DFT results

Calculations on a pair made of vanadium on a lattice site and the vacancy in Ag (at the lowest point of the migration energy curve) with r2SCAN yield a m_loc (solute) of 2.9 Bohr magnetons and a defect-induced magnetic moment change ΔM of 3.9 Bohr magnetons.